Crystal & Space group & Case & Method & Calculated E_gap [eV] & measured \\
\hline
Ti3SiSe8 & C2/m & - & GFN1-xTB (tight binding) & 0.00 & - \\
Te2GeO6 & P2_1/c & +3% strain along the [001] axis, no transverse cell relaxation & PBE0@PBE & 6.00 & - \\
tin(II) oxide & Cmc2_1 & - & HSE & 2.08 & SnO (P4/nmm): band gap 0.7 eV (indirect, approximate) \\
SiGeN2F2 & Cmmm & - & GW (G0W0@PBE) & 3.19 & - \\